Q: What does DFT-LDA give for tungsten molybdenum selenide (W₃MoSe₈) (No. 25) (remark: doubtful: it includes the strain energy of another functional's geometry)?
A: The ΔEf is -0.62 eV per atom.

Task: estimate the MACE-MPA-0+D3(BJ) (machine-learned potential) result for HfMg₄SiO₈ (No. 216).
Answer: ΔEf -3.07 eV per atom

Task: estimate the PET-MAD-S 1.6 (machine-learned potential) result for La₂I₃Br₃ (No. 174).
Answer: ΔEf -2.19 eV per atom

Q: What does PET-OMat-S (machine-learned potential) give for Ga₂InBN₄ (No. 156)?
A: The ΔEf is -0.16 eV per atom.